formula; space group; system; functional; remark; result
Sr₃UN₄(101) slab; Fmm2, No. 42; -; r²SCAN; may be polar; γ_surf 0.81 J m⁻²
Hf₂SeS₅; Pm, No. 6; -; r2SCAN+rVV10; -; magnetic moment 0.00 μB/atom
Al₅Sb₃Te₃; Pmm2, No. 25; -; DD-r2SCANH with spin-orbit coupling; -; minimum direct energy gap less the fundamental gap with the dielectric-dependent hybrid DD-r²SCANH 0.10 eV
luzonite Ga3AlAs4; P-43m; -; HSE06; -; magnetic moment 0.00 μB/atom
CaNi₄P₂; P4₂/mnm, No. 136; -; r2SCAN, harmonic; -; "upper limit of the r2SCAN phonon spectrum 396 cm⁻¹; r2SCAN frequency of the softest cell-doubling mode (imaginary shown as negative) 84 cm⁻¹; upper edge divided by lower edge of the lowest-frequency gap in the r2SCAN phonon spectrum (set to 1 without a gap) 1.16; harmonic vibrational heat capacity per unit volume at 298 K calculated with r2SCAN 2.917 MJ/(m³·K)"
CaAu₂O₄; I4₁/amd, No. 141; -; HSE06; -; lattice thermal conductivity (LTC) along the highest-LTC direction, HSE06-BTE, 300 K 14.54 W/mK
MgZn₄Se₅; P3m1, No. 156; -; G₀W₀@r2SCAN, before the exciton; -; calculated QP gap E_g (G₀W₀, no e–h interaction) 2.82 eV
Pt₄Ag; R3̄m, No. 166; -; r2SCAN, intrinsic part, bands filled at 300 K; -; "r2SCAN spin Hall conductivity with spin polarization parallel to the spin current 324 ħ/e S/cm; r2SCAN SHC 1710 ħ/e S/cm"
delafossite CuGaO₂; -; -; r²SCAN; -; "κ_ph,a (300 K, r2SCAN BTE) 23.24 W/mK; component of the lattice thermal conductivity tensor along b at room temperature (DFT-r2SCAN, BTE) 23.24 W/mK; phonon thermal conductivity along the c axis at room temperature from r2SCAN Boltzmann transport calculations 42.98 W/mK; thermal-conductivity-weighted median phonon mean free path at room temperature from r2SCAN BTE calculations 125.7 nm; isotopically pure average lattice thermal conductivity at room temperature (r2SCAN, BTE) 30.37 W/mK; four-phonon (4ph) share of scattering among the phonons responsible for heat transport at room temperature from the Peierls–Boltzmann equation in r2SCAN 14.6 %"
α-Zn₂V₂O₇(011) slab; C2/c, No. 15; -; r²SCAN; -; γ_surf 0.56 J m⁻²
YBi₃O₆; R3̄, No. 148; -; MPB, on r2SCAN with the gap of HSE06; -; minimum wavelength for anomalous GVD in a waveguide 732 nm
La₁₀Bi₈O₂₇; P1, No. 1; -; DD-r2SCANH with spin-orbit coupling; -; calculated energy gap 2.78 eV
Fe₆Ga₂B; P6̄2m, No. 189; -; phonons alone in PBEsol, with the spins held in order, at 300 K; -; "electron-phonon resistivity ρ_e-ph at room temperature 20.71 μΩ·cm; phonon-limited electron MFP at room temperature 9.0 nm"
Ca₂FeAlPO₃; P4/nmm, No. 129; -; r²SCAN; -; compression modulus 109 GPa
Au₂(SeO₃)₂(SeO₄); Cmc2₁, No. 36; -; r²SCAN; -; r2SCAN electronic dielectric constant 4.35
Pt₃Te₂; R32, No. 155; -; r²SCAN; with spin-orbit coupling; energy relative to competing phases 77 meV atom⁻¹
CaZn2O3; Cmc21; temperature: 300, mass of: Ca, mass: 24.3; Boltzmann equation in r2SCAN, with Ca's mass set to 24.3; -; "wave-like tunneling fraction of the lattice thermal conductivity at room temperature from the Boltzmann transport equation in r2SCAN with the mass of one element altered 4.22 %; relative weight of four-phonon processes in the scattering of heat-conducting phonons at room temperature after changing the mass of one atomic species (r2SCAN Boltzmann transport) 12.8 %; mean free path above which phonons carry half of the heat at room temperature (Boltzmann transport equation, r²SCAN, altered mass for one element) 19.9 nm; lattice thermal conductivity along the a axis at room temperature from the Boltzmann transport equation in r2SCAN with the atomic mass of one element changed 7.02 W/mK; r2SCAN lattice thermal conductivity κ_lat in the b direction at room temperature from the Boltzmann transport equation with one element's mass altered 8.68 W/mK; phonon thermal conductivity in the c direction at room temperature from the BTE with r2SCAN force constants and one element assigned a different mass 10.99 W/mK"
Cd₆GeO₈; Fm3̄m, No. 225; -; r²SCAN; -; "κ_ph,a (300 K, r2SCAN BTE) 5.01 W/mK; component of the lattice thermal conductivity tensor along b at room temperature (DFT-r2SCAN, BTE) 5.01 W/mK; phonon thermal conductivity along the c axis at room temperature from r2SCAN Boltzmann transport calculations 5.01 W/mK; thermal-conductivity-weighted median phonon mean free path at room temperature from r2SCAN BTE calculations 57.2 nm; isotopically pure average lattice thermal conductivity at room temperature (r2SCAN, BTE) 5.05 W/mK; four-phonon (4ph) share of scattering among the phonons responsible for heat transport at room temperature from the Peierls–Boltzmann equation in r2SCAN 8.4 %"
Li3IrIn4; I4/mmm; (114) surface; r2SCAN+rVV10; -; γ_surf 0.94 J m⁻²
Ca2Pt3Al9; Cmcm; -; r²SCAN; -; resistivity ρ at 300 K 19.7 μΩ·cm
Ag₂ZnSnTe₄; I4̄, No. 82; -; Boltzmann equation in the hybrid HSE06; -; "off-diagonal fraction κ_OD/κ_L at room temperature from phonon Boltzmann transport at the HSE06 level 3.93 %; max-to-min anisotropy ratio of the phonon thermal conductivity at room temperature from HSE06 BTE calculations 1.09; HSE06 Boltzmann-transport lattice thermal conductivity κ_l along the poorest-conducting direction at room temperature 1.78 W/mK; HSE06-BTE average phonon linewidth normalized by frequency at room temperature 3.28 %; average lattice thermal conductivity at room temperature (HSE06) 1.89 W/mK"
Cu₂AlS₃; Cc, No. 9; -; r²SCAN; -; compression modulus 86 GPa
LiCaNi2P2; P-3m1; -; r2SCAN+rVV10; -; formation energy from the elements -0.87 eV per atom
Sr3Ga2P4; C2/c; -; derived from first-order quasi-harmonic phonons in HSE06 (with r2SCAN's k-mesh correction); -; HSE06 thermoelastic relaxation strength Δ at room temperature 13.87 parts per thousand